{"compound": "ZrTa3C4", "space_group": "C2/m", "system": "-0.5% biaxial strain in the (001) plane", "method": "GGA-PBEsol", "electronic density of states near the Fermi level (within about 0.4 eV) [states/eV per atom]": 0.286, "strain energy per atom [meV atom⁻¹]": 1.322, "average in-plane stress (tensile positive) [GPa]": -3.641}
{"compound": "AlTa₂", "space_group": "P4₂/mnm", "system": "in the unit cell of V₂Al", "method": "r2SCAN+SOC", "electronic density of states near the Fermi level (within about 0.4 eV) [states/eV per atom]": 0.504}
{"compound": "Ru₂Si₅", "space_group": "P4/mmm", "method": "PBE+D2", "electronic density of states near the Fermi level (within about 0.4 eV) [states/eV per atom]": 0.287}
{"compound": "ordered WGe₀.₅Si₁.₅", "space_group": "I4₁md", "system": "under uniaxial strain of +2% in the [001] direction", "method": "r2SCAN+rVV10", "electronic density of states near the Fermi level (within about 0.4 eV) [states/eV per atom]": 0.143}
{"compound": "CdTe₅", "space_group": "Pmna", "system": "under uniaxial strain of -0.5% in the [010] direction", "method": "PBE+D3(BJ)", "electronic density of states near the Fermi level (within about 0.4 eV) [states/eV per atom]": 0.513, "longitudinal stress in uniaxial tension (+) or compression (−) [GPa]": -0.384}
{"compound": "In₄AuNi₇", "space_group": "P-6m2", "method": "GGA-PBE", "electronic density of states near the Fermi level (within about 0.4 eV) [states/eV per atom]": 0.690}
{"compound": "tantalum ditelluride (TaTe₂)", "space_group": "P6₃mc", "method": "PW91", "electronic density of states near the Fermi level (within about 0.4 eV) [states/eV per atom]": 0.682}
{"compound": "FeLi₂O₃", "space_group": "C2/m", "system": "under biaxial strain of +2% in the (001) plane, other dimensions fixed", "method": "vdW-DF", "electronic density of states near the Fermi level (within about 0.4 eV) [states/eV per atom]": 0.417, "largest local spin magnetic moment μ_spin [Bohr magnetons]": 1.706}
{"compound": "Si3C2Ge", "space_group": "Cm", "system": "+1.5% biaxial strain in the (001) plane, other dimensions held", "method": "GGA-PBEsol", "electronic density of states near the Fermi level (within about 0.4 eV) [states/eV per atom]": 0.148, "strain energy per atom [meV atom⁻¹]": 5.044, "average in-plane stress (tensile positive) [GPa]": 4.478}
{"compound": "W2Mo2Ge3Si5", "space_group": "Pm", "system": "+3% uniaxial strain along [010], other dimensions held", "method": "GGA-PBEsol", "remark": "doubtful: the average over energy may be far from the value at the Fermi level itself, and can even change the other way", "electronic density of states near the Fermi level (within about 0.4 eV) [states/eV per atom]": 0.172}
{"compound": "NbSTe", "space_group": "P-6m2", "system": "P-6m2 configuration, 30% heteroatomic pairs", "method": "PBE+D3(BJ)", "remark": "doubtful", "electronic density of states near the Fermi level (within about 0.4 eV) [states/eV per atom]": 0.843}
{"compound": "Sn₄Mn₆HfGe₂", "space_group": "P6/mmm", "method": "optB86b-vdW", "electronic density of states near the Fermi level (within about 0.4 eV) [states/eV per atom]": 0.574, "spin polarization near the Fermi level [%]": -3.14, "largest local spin magnetic moment μ_spin [Bohr magnetons]": 2.171}
{"compound": "NiCu₂O₃", "space_group": "P4₂/mmc", "system": "under uniaxial strain of -1.2% in the [110] direction", "method": "AM05", "electronic density of states near the Fermi level (within about 0.4 eV) [states/eV per atom]": 0.628}
{"compound": "manganese telluride (MnTe)", "space_group": "Fm-3m", "system": "FM ordering", "method": "GGA-PBE", "electronic density of states near the Fermi level (within about 0.4 eV) [states/eV per atom]": 0.653, "spin polarization near the Fermi level [%]": -22.56, "largest local spin magnetic moment μ_spin [Bohr magnetons]": 4.228, "experimental value": "MnTe (NiAs type, P63/mmc): ordered moment = 5 μB (for Mn)"}
{"compound": "Zn₃Ge₃P₄Br₄", "space_group": "Imm2", "system": "in the unit cell of Zn₃Ge₃P₄Cl₄", "method": "GGA-PBE", "remark": "doubtful", "electronic density of states near the Fermi level (within about 0.4 eV) [states/eV per atom]": 0.182}
{"compound": "Co₉NbTaTi", "space_group": "Amm2", "system": "under uniaxial strain of -3% in the [001] direction", "method": "GGA-PBE", "remark": "doubtful: the average over energy may be far from the value at the Fermi level itself, and can even change the other way", "electronic density of states near the Fermi level (within about 0.4 eV) [states/eV per atom]": 1.170}